First-principles data

With HSE06 hybrid DFT, we obtain for Gd2CoIrB4 (P2_1/m, No. 11) (temperature: 300) (remark: without scattering by spins, k-mesh untested) a BTE-calculated κ_latt in the direction of easiest heat flow at 300 K (DFT-HSE06) of 20.10 W/m-K, a κ_L,avg (300 K, isotopically pure, BTE, HSE06) of 19.22 W/m-K, a κ_lat (a axis, 300 K, HSE06 BTE) of 15.68 W/m-K, a b-axis lattice thermal conductivity at 300 K (HSE06, phonon BTE) of 20.10 W/m-K and a lattice part of the thermal conductivity parallel to c at 300 K (Boltzmann transport theory, HSE06 hybrid DFT) of 18.39 W/m-K.

Calculations on PbSnIr2O6 (P6_3/m, No. 176) (temperature: 300) with HSE06 hybrid DFT yield a BTE-calculated κ_latt in the direction of easiest heat flow at 300 K (DFT-HSE06) of 15.23 W/m-K, a κ_L,avg (300 K, isotopically pure, BTE, HSE06) of 11.31 W/m-K, a fraction of the scattering of heat-carrying phonons arising from four-phonon (4ph) processes in an HSE06 Boltzmann transport calculation at 300 K of 8.4 %, a mean free path above which phonons carry half of the heat at 300 K (Boltzmann transport, HSE06) of 22.9 nm, a κ_lat (a axis, 300 K, HSE06 BTE) of 15.23 W/m-K and a b-axis lattice thermal conductivity at 300 K (HSE06, phonon BTE) of 15.23 W/m-K.

With HSE06 hybrid DFT, we obtain for 3R-CuRhO2 (temperature: 300) a BTE-calculated κ_latt in the direction of easiest heat flow at 300 K (DFT-HSE06) of 117.64 W/m-K, a κ_L,avg (300 K, isotopically pure, BTE, HSE06) of 116.57 W/m-K, a fraction of the scattering of heat-carrying phonons arising from four-phonon (4ph) processes in an HSE06 Boltzmann transport calculation at 300 K of 12.0 %, a mean free path above which phonons carry half of the heat at 300 K (Boltzmann transport, HSE06) of 147.2 nm, a κ_lat (a axis, 300 K, HSE06 BTE) of 117.64 W/m-K and a b-axis lattice thermal conductivity at 300 K (HSE06, phonon BTE) of 117.64 W/m-K.

Calculations on TaAsO5 (P-1, No. 2) (temperature: 300) with HSE06 hybrid DFT yield a BTE-calculated κ_latt in the direction of easiest heat flow at 300 K (DFT-HSE06) of 17.06 W/m-K, a κ_L,avg (300 K, isotopically pure, BTE, HSE06) of 13.84 W/m-K, a fraction of the scattering of heat-carrying phonons arising from four-phonon (4ph) processes in an HSE06 Boltzmann transport calculation at 300 K of 3.0 %, a mean free path above which phonons carry half of the heat at 300 K (Boltzmann transport, HSE06) of 82.5 nm, a κ_lat (a axis, 300 K, HSE06 BTE) of 12.47 W/m-K and a b-axis lattice thermal conductivity at 300 K (HSE06, phonon BTE) of 12.29 W/m-K.